AM05 gives β-quartz SiO2 (remark: doubtful) a hole effective mass (harmonic mean over directions) of 3.008 mₑ.

DFT (LDA) predicts that matlockite PbFCl (+1.5% biaxial strain in the (001) plane) has a hole effective mass (harmonic mean over directions) of 1.565 mₑ.

DFT (PBEsol) gives Ba3Sn2As4 [P21/c] (+3.6% uniaxial strain along [001]) a hole effective mass (harmonic mean over directions) of 1.409 mₑ.

DFT (r2SCAN) gives Ta3VO10 [Pm] (+1.6% biaxial strain in the (001) plane, other dimensions held) a hole effective mass (harmonic mean over directions) of 2.486 mₑ, an energy relative to the unstrained structure of 7.495 meV per atom and an average in-plane normal stress (+ tensile, − compressive) of 5.680 GPa.

DFT (r2SCAN) predicts that Mg2ZnHgSTe3 [Pmm2] has a hole effective mass (harmonic mean over directions) of 0.540 mₑ.

DFT (PBE) gives SnGe3Se3Te [Pm] (+1.8% shear strain between [100] and [010]) (remark: doubtful: the gap is so narrow that the bands may be inverted) a hole effective mass (harmonic mean over directions) of 0.245 mₑ.

DFT (PBE) predicts that GaBiO4 [P3121] (+3% biaxial strain in the (0001) plane, other dimensions held) (remark: doubtful) has a hole effective mass (harmonic mean over directions) of 7.663 mₑ.

PBE+D3 predicts that GeSiO4 [P21/c] (+2.25% uniaxial strain along [001], other dimensions held) has a hole effective mass (harmonic mean over directions) of 1.361 mₑ.